Calculated properties

[PBE0-D3(BJ)//ωB97X-D3(BJ)] gaseous W(CO)5(py), name: pentacarbonyl(pyridine)tungsten (remark: not checked against measurements): ionisation energy (vertical) = 7.41 eV, adiabatic IE = 7.27 eV, EA_v = 0.67 eV, electron affinity (adiabatic) = 0.96 eV, E(neutral) − E(anion) at the anion's equilibrium geometry = 1.05 eV
[r2SCAN] ordinary near-interface O atom in the a-SiO2/β-Ga2O3(-201) system, 1.4 Å into the amorphous SiO2 from interface 1, total charge +1, reaction: among the atoms of O-H, a step that breaks Ga-O and O-H and forms O-H (remark: one path at one site in one model; a more direct path may be much lower; the products have a lower arrangement; not checked against measurements): reverse barrier = 0.11 eV
[harmonic transition-state theory on optB88-vdW//rev-vdW-DF2] surface reaction (CH3)2NNH2* → N(CH3)2* + NH2* on the (0001) facet of Ru precovered with 2.5 acac nm⁻², 1.59 nm² cell, acac: acetylacetonate (remark: the same calculation in rev-vdW-DF2 missed its lab check on clean surfaces' barriers; any barrier to entering the layer is left out; may be too fast, as any rise to the separated fragments isn't counted): decadic logarithm of the reactive sticking coefficient at 300 °C in the absence of blocking by the layer = 0.0
[r2SCAN+rVV10] rearranged, initially bare monoclinic ZrO2(001) surface at an adsorbed HF coverage of 16.8 nm⁻², A = 1.07 nm² per surface cell (remark: a rebuilt layer, which a real surface needn't reach; from a provisional projection): average F-Zr ICOHP for added F bonded to 2 Zr (at least one of them more than 0.6 Å above the F) = -3.26 eV, average F-Zr bond order (ICOBI) for added F bonded to 2 Zr (at least one of them more than 0.6 Å above the F) = 0.36